ZnCu2I4 (I-42m, tetragonal), neutral iodine-on-copper antisite defect, 35-atom supercell, elemental reference states | LDA | E_f 0.49 eV
Mo3W4C7 (P-6m2, hexagonal), hafnium-for-tungsten substitution (site 2 of 2), dopant: Hf, 25% | PBEsol | density of states N(E) averaged over approximately EF ± 0.4 eV 0.326 states/eV per atom
Ga2Ni4ZrLa (P-6m2, hexagonal), iron-for-nickel substitution (10-fold site), dopant: Fe, 6.25% | r2SCAN | a-axis lattice constant 4.119 Å | c-axis lattice parameter 8.800 Å | mean dopant–neighbour distance over the 10 closest atoms 2.664 Å | per-atom volume change ΔV/V0 0.055 %
Hf2SnGeO8 (Cmm2), Pb substituting for Sn, 1 in 4 | PET-OMAD-S (machine-learned potential) | substitutional energy 2.83 eV
Al4PtRu3 (R-3m, rhombohedral), neutral aluminum-on-ruthenium antisite defect (14-fold site), 32-atom supercell | PBEsol+DMFT | largest long-lived d-shell local moment in the paramagnetic state 0.049 μB | largest unscreened (instantaneous) d-shell local moment 1.364 μB
VWTa2S8 (P-6m2, hexagonal), niobium-for-tantalum substitution, 1 out of 6 | PBEsol+DMFT | largest long-lived d-shell local moment in the paramagnetic state 0.543 μB | largest unscreened (instantaneous) d-shell local moment 1.824 μB
NbRbFr2Te4 (I-42m, tetragonal) | PET-MAD-S 1.6 (machine-learned potential) | cell volume per atom 48.2 Å^3/atom
B2 PdAl (Pm-3m), W substituting for Pd, 1 in 16 | HSE06 | density of states N(E) averaged over approximately EF ± 0.4 eV 0.285 states/eV per atom